Calculated properties

r2SCAN+U run on orthorhombic SrV10O15 (space group Cmce) finished: O vacancy formation energy E_vac at the surface = 4.47 eV
G0W0 from r2SCAN run on VO(PO4) (space group P42/mbc) finished: minimum direct band gap Eg (G0W0 on r2SCAN) = 3.97 eV, ΔEg (direct minus fundamental, G0W0 from r²SCAN) = 0.00 eV
r²SCAN run on trigonal MgAl2Ge2 (space group P-3m1) finished: ρ = 3.78 g/cm3, formation energy ΔEcp relative to the most competing phases = -26 meV/atom, energy of cohesion = 3.46 eV/atom, DOS(EF) = 0.09 per eV per atom
r²SCAN run on TiWMo6Co8Si8 (space group Pm) finished: rigidity modulus = 166 GPa, elastic modulus (E) = 415 GPa
r2SCAN+rVV10 run on orthorhombic PtAu2 (space group Cmcm) finished: mean atomic volume = 16.6 Å³ per atom
r²SCAN run on orthorhombic Li7Pt2Ag9Sn6 (space group Pmm2) finished: calculated band gap = 0.00 eV
HSE run on orthorhombic SnGeO4 (space group Cmmm) finished: calculated band gap = 3.06 eV
r²SCAN run on rhombohedral NdYB2N4 (01-12) (space group R32) finished: E_surf = 1.41 J m⁻²